Computed values

- fourfold-coordinated F next to Si in HfO$_2$ at Δμ(O) = −3 eV: VASP (PBEsol, Makov-Payne) thermal trap depth (1st electron) 0.646 eV, optical trap depth E$_{opt}$ for the first electron 2.39 eV